Simulation summary

crystal & space group & system & functional & site spin magnetisation (Voronoi-cell integration) [electrons] \\
\hline
diamond cubic Si & Fd-3m & Ni on Si's site, charge -2, spin 1, about C3v symmetry, nucleus: Si with 4 Si at 2.33 to 2.36 Å, 3.75 Å from the atom with the most spin, mean of 3 alike & PBEsol on HSE06 geometries & 0.026 \\